First-principles data

| compound | system | method | mean Born effective charge of Ta [e] | mean Born effective charge of Hf [e] | mean Born effective charge of Zr [e] | mean Born effective charge of O [e] | mean Born effective charge of N [e] |
|---|---|---|---|---|---|---|---|
| monoclinic (P21/c) Hf0.5Zr0.5O2 with Ta on 12.5% of cation sites and N on 6.25% of anion sites | stress-free, one quasi-random Hf14Zr14Ta4O60N4 cell | r2SCAN+rVV10 | 6.10 | 5.24 | 5.28 | -2.65 | -3.22 |